First-principles data

Task: estimate the r²SCAN+rVV10//rev-vdW-DF2 result for F adatom on Ru(0001) already carrying 5.9 N atoms/nm² (supercell area of 1.02 nm²) (remark: the same calculation in rev-vdW-DF2 missed its lab check on clean surfaces).
Answer: adsorption energy (negative values indicate binding) -3.90 eV and shift in adsorption energy vs. the clean surface (positive if weaker) 0.32 eV

Task: estimate the ωB97M-V//r²SCAN+rVV10 result for the etch step (*Ge)(*Si)SiCl2 + Cl2(g) → (*Si)SiCl3 + *GeCl (Cl2 breaking the Si-Ge back bond; once the site has reacted with 1 Cl2; Ge in place of one of the site's Si neighbours) on Si(100) 2×1 with both atoms of every dimer bearing one Cl (1.18 nm² supercell) (remark: not checked against measurements; includes the strain of a crowded layer).
Answer: initial-state adsorption energy E_ads (negative values indicate binding) -0.24 eV and energy of the product relative to the separated reactants -2.62 eV

Task: estimate the r²SCAN molecular dynamics result for one impact of a neutral 4 eV Xe atom on bare Pt(111) slab (approach at 45° from perpendicular, extrapolated incoming path passing two first-layer Pt atoms at 0.88 and 1.29 Å, target temperature 0 K) (remark: one trajectory, not a mean).
Answer: final KE of the retained atoms (t = 437 fs) 0.66 eV, end-of-run PE gain (after 437 fs) 0.82 eV and energy lost to the surrounding solid (modeled as damping) by the end of the simulation at 437 fs 0.41 eV

Task: estimate the ωB97M-V//ωB97X-D3(BJ) result for the gas-phase dissociation Se(SiMe3)F⁺ → Se(SiMe3) + F⁺ (remark: not checked against measurements).
Answer: reaction energy for dissociation at 0 K 12.29 eV